DFT (r2SCAN) gives Al2MoCrV2Nb2 in Pmn2_1, No. 31 (2 + 2 superlattice) (remark: doubtful: the average over energy may be far from the value at the Fermi level itself, and can even change the other way) a density of states within about 0.4 eV of the Fermi level of 1.046 states/eV per atom. DFT (r2SCAN) predicts that Al4NiPtAgCo in Pmmm, No. 47 (1 + 1 superlattice) has a density of states within about 0.4 eV of the Fermi level of 0.325 states/eV per atom, a spin polarisation near the Fermi level of -18.88 % and a largest spin moment on one atom of 1.116 μB. hybrid DFT (HSE06) gives W4B3C3 in C2/m, No. 12 (2 + 2 superlattice) a density of states within about 0.4 eV of the Fermi level of 0.244 states/eV per atom. AM05+U gives TiZrSc4O2 in P-6m2, No. 187 (1 + 1 superlattice) a density of states within about 0.4 eV of the Fermi level of 0.897 states/eV per atom. DFT-PBEsol gives Pd (palladium) in Im-3m, No. 229 a density of states within about 0.4 eV of the Fermi level of 1.239 states/eV per atom. rSCAN predicts that AuCO3 in R-3c, No. 167 has a density of states within about 0.4 eV of the Fermi level of 0.508 states/eV per atom. DFT-PBEsol gives CaSi2 (calcium disilicide) in I4_1/amd, No. 141 a density of states within about 0.4 eV of the Fermi level of 0.278 states/eV per atom. hybrid DFT (HSE06) gives Nb2Ta2C3 in R3m, No. 160 (4 + 4 superlattice) a density of states within about 0.4 eV of the Fermi level of 0.211 states/eV per atom. rSCAN gives Pd2HfCd in Fm-3m, No. 225 a density of states within about 0.4 eV of the Fermi level of 0.547 states/eV per atom. hybrid DFT (HSE06) predicts that In6AuAgLa2 in P4mm, No. 99 (2 + 2 superlattice) (remark: doubtful: differences from other cells or methods may come from unequal k-meshes, smearings or other settings) has a density of states within about 0.4 eV of the Fermi level of 0.263 states/eV per atom. WC predicts that TiZrSiGe in Pmm2, No. 25 (2 + 2 superlattice) has a density of states within about 0.4 eV of the Fermi level of 0.582 states/eV per atom. MS-B86bl predicts that body-centered cubic titanium has a density of states within about 0.4 eV of the Fermi level of 2.256 states/eV per atom. DFT (r2SCAN) gives RuPd in P-3m1, No. 164 (4 + 4 superlattice) a density of states within about 0.4 eV of the Fermi level of 1.190 states/eV per atom. DFT (LDA) gives CrFeIr2 in P2/m (2 + 2 superlattice) a density of states within about 0.4 eV of the Fermi level of 1.047 states/eV per atom, a spin polarisation near the Fermi level of 5.35 % and a largest spin moment on one atom of 0.423 μB. TASK gives Au2Cd4Pd in P-4m2, No. 115 a density of states within about 0.4 eV of the Fermi level of 0.294 states/eV per atom. DFT (LDA) gives WTaS4 in R3m, No. 160 (2 + 2 superlattice) a density of states within about 0.4 eV of the Fermi level of 0.330 states/eV per atom.